Formula; Space group; System; Method; Remark; Result
Li3Mn3Sn2; C2/m, no. 12; double counting: fixed, bands: r2scan, kelvin: 600; r2SCAN+DMFT at 600 K with a fixed double counting, paramagnetic, with an assumed rate for phonons; -; "ρ(T = 600 K) calculated within DMFT 290 uOhm cm; thermopower S (DMFT, PM phase, 600 K) 3 μV/K"
VPt3; P63/mmc, no. 194; double counting: fixed, bands: r2scan, kelvin: 600; r2SCAN+DMFT at 600 K with a fixed double counting, paramagnetic, with an assumed rate for phonons; with mostly assumed scattering; "ρ(T = 600 K) calculated within DMFT 55 uOhm cm; thermopower at 600 K from DMFT -3 μV/K"
Mn5Fe2; C2/c, no. 15; -; r2SCAN+DMFT at 600 K with a fixed double counting, paramagnetic, with an assumed rate for phonons; -; "ρ(T = 600 K) calculated within DMFT 100 uOhm cm; thermopower at 600 K from DMFT 0.0 μV/K"
Sm2MnN2; I4/mmm; double counting: following, bands: r2scan, kelvin: 600; r2SCAN+DMFT at 600 K, paramagnetic, with an assumed rate for phonons; -; "ρ(T = 600 K) calculated within DMFT 158 uOhm cm; thermopower at 600 K from DMFT 18 μV/K"
iron telluride; P63/mmc, no. 194; double counting: fixed, bands: r2scan, kelvin: 600; r2SCAN+DMFT at 600 K with a fixed double counting, paramagnetic, with an assumed rate for phonons; -; ρ(T = 600 K) calculated within DMFT 146 uOhm cm
Mn5Fe2H13; P-1; -; r2SCAN+DMFT at 600 K with a fixed double counting, paramagnetic, with an assumed rate for phonons; -; ρ(T = 600 K) calculated within DMFT 1041 uOhm cm
Cr3N2; I4/mmm; double counting: following, bands: r2scan, kelvin: 600; r2SCAN+DMFT at 600 K, paramagnetic, with an assumed rate for phonons; -; "ρ(T = 600 K) calculated within DMFT 137 uOhm cm; thermopower at 600 K from DMFT -5 μV/K"
NaNi4O5; P-1, no. 2; double counting: following, bands: r2scan, kelvin: 600; r2SCAN+DMFT at 600 K, paramagnetic, with an assumed rate for phonons; -; ρ(T = 600 K) calculated within DMFT 454 uOhm cm